Calculated properties

clean m-HfO₂(1̄11), Br atom (bonded to H, and to Hf of the surface) of intact adsorbed HBr, coverage 0.76 per nm²
functional: HSE06 ΔSCF on r2SCAN+rVV10 geometries
remark: not checked against measurements; at best metastable, as a reacted form is lower
ΔBE(Br 3d5/2) vs. Br bonded to H in HBr(g): -0.44 eV

Al3Sc in Pm-3m, Pd migration by the vacancy mechanism, on Al's site, paired with a vacancy of Al
functional: RPBE on r2SCAN geometries
remark: not checked against measurements
solute–vacancy binding energy (positive = attractive): -0.09 eV

dissociation of adsorbed NH₃ into adsorbed NH₂ and H on NH-precovered Ru(0001) (9.8 NH per nm²), 1.02 nm² cell
functional: harmonic transition-state theory on rev-vdW-DF2
remark: this method missed its lab check on clean surfaces' barriers; the layer rearranges into a higher form than its reference, and a lower one may exist
log10 of the rate constant of the forward reaction in s⁻¹ at 200 °C: 2.5
log10 of the rate constant of the forward reaction in s⁻¹ at 300 °C: 4.4
log10 of the rate constant of the forward reaction in s⁻¹ at 400 °C: 5.8
log10 of the reverse reaction rate per site in s⁻¹ at unit coverages and 300 °C: 7.3
log10 of the reactive sticking coefficient at 300 °C, neglecting site blocking by the layer: -7.7

CH₂CHCHCHCHCH(a) → CH₂CHCHCCHCH(a) + H(a) on the Cu(111) facet
functional: RPBE//rev-vdW-DF2
remark: not checked against measurements
reaction energy relative to isolated adsorbed species, without coadsorbate interactions: 0.58 eV